DFT results

Zr2TaS6, neutral S vacancy (next to 2 Ta and 1 Zr) in a sheet, 27-atom cell by rev-vdW-DF2 -> work function 5.39 eV
intermetallic Pt2PdIn4, film with its surfaces parallel to the (10-11) planes, roughly 7 angstroms thick, using the ordered phase's crystallographic axes, outermost indium atoms replaced by gallium by r²SCAN -> work function 4.45 eV
barium indium oxide (Ba4InO), film with its surfaces parallel to the (001) planes, approximately 9 Å thick, indexed in the unit cell of the ordered structure by LDA -> work function 2.24 eV
intermetallic TaPtAl(110) surface [F-43m], t_film = 19.1 Å by rMS-RPBEl -> work function 4.14 eV
intermetallic CaY2Ru, film with its surfaces parallel to the (110) planes, roughly 10 angstroms thick, using the ordered phase's crystallographic axes, outermost calcium atoms replaced by magnesium by r²SCAN -> work function 3.35 eV
ordered Mg2.5Zn0.5Cu2(101) surface [P4/mmm], t_film = 9.2 Å by WC -> work function 3.35 eV
intermetallic Co3Ga2Al2(0001) surface [R-3m], t_film = 12.8 Å by HISS -> work function 4.74 eV
beryllium zinc tin arsenide (BeZnSn2As4) [I-42m], (100) slab, t_film = 14.4 Å by PBEsol -> work function 4.40 eV
intermetallic Rh4Pd(001) surface [Immm], t_film = 6.7 Å by r²SCAN -> work function 4.61 eV
intermetallic TaWCo4(10-10) surface [P-3m1], t_film = 8.1 Å by r²SCAN -> work function 4.39 eV
FePd5Cu6 [Immm], (001) surface, 17.2 Å film by WC -> work function 4.81 eV
Hf2SiAsTe2, neutral Hf_Te defect in a sheet, 54 atoms/cell by r²SCAN (remark: doubtful) -> work function 4.14 eV
lead telluride (Pb8Te), film with its surfaces parallel to the (001) planes, thickness ~10 Å, Sr replacing the outermost Pb atoms by r²SCAN -> work function 3.35 eV
intermetallic ZrNbRu2(110) surface [Fm-3m], t_film = 9.0 Å by vdW-DF-C09 -> work function 3.97 eV
intermetallic BaMg2AuZn(100) surface [I4mm], t_film = 4.5 Å by HSE06 (remark: doubtful) -> work function 2.63 eV
intermetallic ZrNi2Ga, film with its surfaces parallel to the (110) planes, thickness ~8 Å, In replacing the outermost Ga atoms by r²SCAN -> work function 3.92 eV
intermetallic LaAg2Zn2, film with its surfaces parallel to the (100) planes, approximately 8 Å thick, indexed in the unit cell of the ordered structure by HSE06 -> work function 3.45 eV
intermetallic YScCu(110) surface [I4mm], t_film = 9.4 Å by HSE06 -> work function 2.99 eV
indium gold zirconium telluride (InAuZrTe3), film with its surfaces parallel to the (010) planes, roughly 8 angstroms thick, using the ordered phase's crystallographic axes, outermost indium atoms replaced by thallium by r²SCAN -> work function 3.61 eV
intermetallic Sr4IrAu(101) surface [P4/mmm], t_film = 4.2 Å by PBEsol (remark: doubtful) -> work function 2.34 eV
nickel copper fluoride (NiCuF6) [R-3], (11-20) slab, t_film = 12.2 Å by vdW-DF-cx (remark: doubtful) -> work function 8.79 eV
Ru2Co3, (100) film, about 11 Å thick ({211} on the underlying cubic axes) by PBEsol (remark: doubtful) -> work function 4.80 eV
iron cobalt silicide (Fe8Co2Si) [C2/m], (100) slab, t_film = 13.7 Å by PBEsol -> work function 4.55 eV
CaAuAl [P-62m], (10-10) surface, 6.2 Å film by r²SCAN -> work function 2.73 eV
arsenopyrite-type FeAsTe(110) surface, t_film = 8.2 Å by WC -> work function 4.62 eV
CaNi4Sb2 [P42/mnm], (100) surface, 11.3 Å film by HSE06 -> work function 4.01 eV
ruthenium nickel silicide (Ru4NiSi5) [C2/m], (100) slab, t_film = 17.6 Å by HISS -> work function 5.07 eV
intermetallic Au4Al(010) surface [Cmmm], t_film = 4.9 Å by PBEsol (remark: doubtful) -> work function 4.92 eV
pyrite PdN2 [Pa-3], (001) surface, 9.7 Å film by vdW-DF-C09 -> work function 4.39 eV
intermetallic In6GaSn2(100) surface [C2/m], t_film = 12.4 Å by mBEEF -> work function 4.25 eV
magnesium zinc phosphide (MgZn2P2), film with its surfaces parallel to the (11-20) planes, roughly 8 angstroms thick, using the ordered phase's crystallographic axes, outermost zinc atoms replaced by copper by HISS+SOC (remark: doubtful: this k-mesh is coarse for a metal) -> work function 5.24 eV
intermetallic BaGa3(10-11) surface [P6_3/mmc], t_film = 14.5 Å by r²SCAN -> work function 3.57 eV